Simulation summary

HSE06 run on fluorite CaF2, Ti atom occupying a Ca lattice site finished: shortest Ti–F separation, defect charge -2 = 2.31 Å, Ti displacement from the ideal lattice site, charge state -2 = 0.27 Å
HSE06 run on alpha-AlF3, Ti in an interstitial position (remark: the guest may have taken a host atom's site) finished: shortest Ti–F separation, defect charge +4 = 1.78 Å